First-principles data

- BaBeSi2Te6 (P1): r²SCAN+rVV10 formation enthalpy -0.56 eV/atom
- Rh3Tl2S2 (R-3m): r²SCAN ρ_calc 9.87 g cm⁻³, atomisation energy per atom 4.18 eV/atom, DOS at the Fermi level 0.58 per eV per atom
- V5Si3O (P63/mcm): GGA-PBE calculated band gap 0.00 eV
- MnTlAs (P4/nmm): r²SCAN V/N 24.6 Å³/atom